DFT results

WMoO6, sheet by GGA-PBE (remark: doubtful) → electron affinity 7.38 eV
W<sub>3</sub>S<sub>5</sub>Se, 2D form by GGA-PBE (remark: doubtful) → electron affinity 3.70 eV
ordered Cd<sub>0.5</sub>Zn<sub>0.5</sub>Br<sub>2</sub>, 2D form by GGA-PBE → electron affinity 3.86 eV
ordered Cd<sub>0.5</sub>Zn<sub>0.5</sub>Cl<sub>2</sub>, 2D form by r²SCAN → electron affinity 3.60 eV
tungsten dioxide, 2D form by GGA-PBEsol → electron affinity 4.90 eV
SnSSe, 2D form by LAK (remark: doubtful) → electron affinity 4.91 eV
zinc chloride, 2D form, under an in-plane biaxial strain of -2% by revPBE+D3(BJ) → electron affinity 2.87 eV
Pt<sub>3</sub>S<sub>3</sub>Te<sub>2</sub>Se, 2D form, under an in-plane biaxial strain of +1% by HSE (remark: doubtful) → electron affinity 3.70 eV
CaH2O2, sheet, on the lattice of CdH2O2 by HSE → electron affinity 0.85 eV
MoSSe, 2D form, -0.75% in-plane uniaxial strain perpendicular to the shortest lattice vector by r2SCAN+rVV10 (remark: doubtful) → electron affinity 4.36 eV
SnPtS<sub>2</sub>Se<sub>2</sub>, 2D form by PBE0@PBE (remark: doubtful) → electron affinity 4.05 eV
GeBiInTe<sub>4</sub>, 2D form by PW91 (remark: doubtful) → electron affinity 4.95 eV